First-principles data

| Compound | Space group | System | Theory | Remark | Result |
|---|---|---|---|---|---|
| InB<sub>3</sub>N<sub>3</sub>P | Pmm2 | - | LDA | - | energy of formation -0.23 eV/atom |
| BiInSe<sub>2</sub>Te | - | nanosheet | SCAN | doubtful | ionization energy 6.12 eV |
| InAlAsSb | P3m1 | - | MS2 | - | calculated band gap 0.33 eV |
| Mg3Zn2O5 | I4/mmm | at 10 GPa | PBE+D3 | - | volume 9.1 Å³/atom |
| Sn<sub>3</sub>N<sub>4</sub> | P31c | - | PBEsol | - | energy of formation 0.20 eV/atom |
| hcp Cd | - | at 4 GPa | PBEsol | - | resistivity times mean free path, ρλ (in the basal plane) 12.62 10⁻¹⁶ Ω m²; resistivity times mean free path, ρλ (along c) 10.03 10⁻¹⁶ Ω m² |
| TiSiC<sub>2</sub> | P3m1 | - | PBE | - | hole mass (harmonic mean over directions) 0.985 m_e |
| Rb2RuF6 | P-3m1, no. 164 | - | HSE06 | doubtful: the run may have ended in a false, metastable or unconverged electronic or spin state | calculated band gap 0.00 eV |
| Al3B5N8 | C2 | - | rev-vdW-DF2 | - | volume 8.8 Å³/atom |
| SnSe<sub>2</sub>O<sub>6</sub> | Pa-3 | - | PBE | - | energy of formation -1.03 eV/atom |
| Ti2MoPt | Fm-3m | - | PET-OMAD-S (machine-learned potential) | - | lowest optical phonon at the zone centre (negative if imaginary) 173.1 cm⁻¹ |
| Ga<sub>3</sub>Al<sub>3</sub>As<sub>5</sub>Sb | P3m1 | -2% biaxial strain in the (0001) plane | r²SCAN | - | energy relative to the unstrained cell 10.06 meV/atom; mean in-plane stress, positive in tension -3.496 GPa |